First-principles data

At the hybrid DFT (HSE06) level, the tetragonal Zn₂CaSi₂(100) surface (I4/mmm, No. 139) (6.3 Å film) shows a N(E) within ~0.2 eV of EF of 0.357 states/eV per atom.
At the hybrid DFT (HSE06) level, the (001) surface of PtCu (I41/amd) (15.2 Å film) shows a N(E) within ~0.2 eV of EF of 0.616 states/eV per atom.
At the r²SCAN+rVV10 level, the tetragonal Sn₄AuCo(101) surface (P4/mmm, No. 123) (3.7 Å film) (remark: doubtful) shows a N(E) within ~0.2 eV of EF of 0.793 states/eV per atom.
According to DFT (PBEsol), a slab model of the (110) surface of Zn₅Cu₄Pd (about 8 Å thick, with Mg for the outermost Zn) (remark: doubtful) has a N(E) within ~0.2 eV of EF of 0.389 states/eV per atom.
According to DFT (r2SCAN), the (101) surface of MgSc4Zr (P4/mmm) (12.4 Å film) has a N(E) within ~0.2 eV of EF of 1.429 states/eV per atom.
At the hybrid DFT (HSE06) level, tetragonal NbTi₂ (I4/mmm, No. 139) shows a N(E) within ~0.2 eV of EF of 1.312 states/eV per atom and an average vF of 3.458 10⁵ m/s.
According to r²SCAN+SOC, the hexagonal ordered RhZn₂Ge₀.₅Si₀.₅(11-20) surface (P-6m2, No. 187) (10.2 Å film) (remark: doubtful: the cells may differ in a second way, such as a distortion that only some of them made, so their differences needn't come from the stated change) has a N(E) within ~0.2 eV of EF of 0.319 states/eV per atom.
At the DFT (LDA) level, monoclinic Mo₄V (C2/m, No. 12) shows a N(E) within ~0.2 eV of EF of 0.551 states/eV per atom.
According to DFT (r2SCAN), the trigonal InAu₃Sc₂(10-10) surface (P-3m1, No. 164) (4.1 Å film) has a N(E) within ~0.2 eV of EF of 0.815 states/eV per atom.
According to DFT (r2SCAN), the tetragonal HfYSb(100) surface (P4/nmm, No. 129) (8.5 Å film) has a N(E) within ~0.2 eV of EF of 1.024 states/eV per atom.
According to DFT (PBEsol), the cubic In₂La₆N(111) surface (Fm-3m, No. 225) (5.8 Å film) has a N(E) within ~0.2 eV of EF of 1.556 states/eV per atom.
According to DFT (PBEsol), the tetragonal GaCoFe₄(101) surface (P4/mmm, No. 123) (10.8 Å film) has a N(E) within ~0.2 eV of EF of 0.831 states/eV per atom, a spin polarisation near the Fermi level of -45.42 % and a maximum local spin moment of 2.892 Bohr magnetons.
According to r²SCAN+SOC, the orthorhombic InAuPt₂La₃Mg₂(010) surface (Amm2, No. 38) (6.6 Å film) has a N(E) within ~0.2 eV of EF of 0.755 states/eV per atom.
At the HSEsol level, tetragonal Sc₅SiSe₄ (I4/m, No. 87) shows a N(E) within ~0.2 eV of EF of 0.400 states/eV per atom.
At the DFT (r2SCAN) level, the hexagonal chromium monogermanide(10-10) surface (P6/mmm, No. 191) (14.3 Å film) shows a N(E) within ~0.2 eV of EF of 0.711 states/eV per atom.
At the HISS level, the monoclinic AlAg₂La₈(010) surface (C2/m, No. 12) (7.7 Å film) (remark: doubtful: the cells may differ in a second way, such as a distortion that only some of them made, so their differences needn't come from the stated change) shows a N(E) within ~0.2 eV of EF of 1.004 states/eV per atom.
At the MS-PBEl level, the tetragonal Rh₅Ta₄Mg(110) surface (P4/mmm, No. 123) (8.2 Å film) shows a N(E) within ~0.2 eV of EF of 0.962 states/eV per atom.
At the HISS level, the orthorhombic Zn₆Zr₅Y(001) surface (Immm, No. 71) (21.2 Å film) shows a N(E) within ~0.2 eV of EF of 0.460 states/eV per atom.
At the DFT (r2SCAN) level, the orthorhombic rhodium monoarsenide(100) surface (Pnma, No. 62) (14.1 Å film) shows a N(E) within ~0.2 eV of EF of 0.540 states/eV per atom.
According to DFT (PBEsol), ScZn2Ga2 (I4/mmm) has a N(E) within ~0.2 eV of EF of 0.231 states/eV per atom, a Hill-averaged shear modulus GH of 50.63 GPa, a Young's modulus (Voigt–Reuss–Hill average) of 128.1 GPa, a C11 of 144.7 GPa, a C12 of 57.55 GPa and a C13 of 59.29 GPa.
According to HSE12s, a slab model of the (100) surface of ZnAuNi₂ (about 8 Å thick (on the ordered crystal's own axes), with Cu for the outermost Au) (remark: doubtful: the cells may be in different spin or electronic states, so their differences needn't come from the stated change) has a N(E) within ~0.2 eV of EF of 0.257 states/eV per atom.
At the DFT (r2SCAN) level, the orthorhombic Pt₃Nb₂(001) surface (Immm, No. 71) (21.2 Å film) shows a N(E) within ~0.2 eV of EF of 0.863 states/eV per atom.
At the DFT (PBEsol) level, the monoclinic AuAsTe(100) surface (C2/m, No. 12) (11.8 Å film) shows a N(E) within ~0.2 eV of EF of 0.459 states/eV per atom.
At the HSE03 level, the (001) surface of Rh2ZnIn5 (P42/m) (7.1 Å film) shows a N(E) within ~0.2 eV of EF of 0.414 states/eV per atom.